Calculated properties

According to r²SCAN+rVV10//rev-vdW-DF2, cyclo[CCHCHCHCH](ads) → CHCHCHCHC(ads) on Ru(10-15) (remark: the same calculation in rev-vdW-DF2 missed its lab check) has a transition-state energy relative to the adsorbed reactant of 0.77 eV. At the optB88-vdW//rev-vdW-DF2 level, Al(CH3)2Cp adsorbed on Al/Rh-terminated RhAl(110) (remark: the same calculation in rev-vdW-DF2 missed its lab check) shows a formation energy (against Al(CH3)2Cp(g)) of -2.16 eV and an energy of formation from Al(s), CH$_4$(g) and H$_2$(g) of 4.68 eV. According to ωB97X-D3(BJ), gaseous SiH3(NsBu2) (name: (di-sec-butylamino)silane (DSBAS)) has a distance between the central Si atom and a coordinating H atom of 1.487 Å, a Si-N internuclear distance of 1.716 Å, a smallest H–Si–H bond angle of 107 deg, a largest hydrogen–silicon–hydrogen bond angle of 110 deg, a minimum H-Si-N angle of 108 deg and a largest H–Si–N bond angle of 115 deg. At the TASK on r²SCAN geometries level, the 4H polytype of SiC (P6₃mc) with arsenic substituted for 2.78% of its silicon atoms (1.3×10²¹ dopants per cm³) (neutral dopants periodically arranged on quasi-cubic sites (4 C neighbors, symmetry 3m), undoped lattice constants from r2SCAN, SOC omitted) (remark: not checked against measurements; another form is close in energy, and other methods may prefer it) shows a M$_{rms}$·V$_{cell}$ for dopant scattering of electrons (q = 0.79 Å⁻¹, states 0.40 eV from E$_c$) of 24 eV Å³. At the r²SCAN+rVV10 level, the etch step *WF4 + *F → WF5(g) (the W is an adatom, and takes F from the terrace) on W(110) with a terrace F coverage of 8.0 nm⁻² (in-plane supercell area: 1.13 nm2) (remark: not checked against measurements; a higher saddle may lie on the way) shows an E$_a$ of 0.90 eV and a reverse barrier height referenced to the adsorbed products of 0.27 eV. At the HSE06 ΔSCF on r²SCAN+rVV10 geometries level, a C atom (bonded to H and 2 C; one of 3 alike) of intact adsorbed pyridine on amorphous InGaZnO$_4$ with 6.9 OH groups/nm² (areal coverage of 0.86 per square nanometer) (remark: its lab check passed, but had no case like this; one small patch, and a learned potential made the glass; the surface is metastable, as it has a lower form; a bond of the surface opens) shows a C 1s BE (vs. E$_{vac}$ of the adsorbate-free surface, one-point calibration to experiment) of 290.35 eV. At the CCSD(T)//ωB97X-D3(BJ) level, the gas-phase dissociative ionization e⁻ + GeCl2(OMe) → GeCl(OMe) + Cl⁺ + 2 e⁻ (remark: not checked against measurements) shows a 0 K thermochemical threshold energy of 14.68 eV. At the harmonic transition-state theory on rev-vdW-DF2 level, the reaction Al(CH3CH(CH2)CH3)3* + Ni(tmeda)Cl2* → Al(CH3CH(CH2)CH3)3Cl* + Ni(tmeda)Cl* on Al/Ni-terminated NiAl(110) (tmeda: tetramethylethylenediamine) (remark: this method missed its lab check on barriers; only an estimate, as no saddle converged) shows a lg(k$_f$/s⁻¹) at 200 °C, site-normalised, unit coverages of 10.5, a lg(k$_f$/s⁻¹) at 300 °C, site-normalised, unit coverages of 10.7, a lg(k$_f$/s⁻¹) at 400 °C, site-normalised, unit coverages of 10.8 and a log₁₀(k_−1/s⁻¹), reverse step, per site with θ = 1 for each reacting adsorbate, T = 300 °C of 3.9. At the r²SCAN+rVV10 level, NH$_2$ adsorption on chlorinated monoclinic HfO$_2$(-111) bearing 2.3 μ1-Cl and 6.9 μ2-Cl per nm² (non-dissociative adsorption, θ = 0.76 nm⁻²) shows a Q$_{Bader}$(adsorbate), net of -0.03 e, a vacuum level shift upon adsorption of -0.42 eV and an absolute Hirshfeld spin moment of the adsorbate of 0.77 μB. At the r²SCAN-D4//ωB97X-D3(BJ) level, the gas-phase dissociative electron attachment e⁻ + SnMe(NH2)2 → SnMe(NH2) + NH2⁻ (remark: not checked against measurements) shows a 0 K thermochemical threshold energy of 1.10 eV. At the r2SCAN meta-GGA level, an O atom (bonded to 4 In; 2.93 Å from the defect) at an O vacancy holding two H (charge 0; as two H on metals; the missing O was bonded to 3 In and 1 Zn; nearest metals In at 1.9 Å, In at 2.5 Å, In at 2.5 Å, Zn at 2.6 Å and In at 3.6 Å) in amorphous In-Ga-Zn oxide (In:Ga:Zn = 5:1:3) (remark: such values missed their lab check; a learned potential made the glass) shows a nuclear quadrupole coupling constant C_Q of ¹⁷O of -1.76 MHz and an asymmetry η$_Q$ of the quadrupole coupling tensor of 0.82. At the r²SCAN-D4/SMD//B3LYP-D4 with no outer waters level, the aqueous equilibrium [VOF4]²⁻ + F⁻ ⇌ [VOF5]³⁻ (remark: the same calculation in ωB97M-V/SMD missed its lab check; the method's mean absolute error on like measurements is 8.8 log units) shows a common logarithm of the equilibrium binding constant at 25 °C of -0.3.